We ran DFT-HSE06 on a Si atom (bonded to 4 C at 1.83 to 1.89 Å; 1.8 Å from the defect's centre; 1.4 Å into the 4H-SiC from the interface at the C face (000-1) of 4H-SiC) at a C dangling bond (backed by three Si) (charge 0; spin moment 1 μB; 1.0 Å into the 4H-SiC from the interface at the C face (000-1) of 4H-SiC) in a stack of atomistic model 3 of SiO2 on the basal planes of 4H-SiC (remark: one small model of the interface) and found that its intrinsic-atomic-orbital (IAO) charge of Si (ground state) is 1.06 e.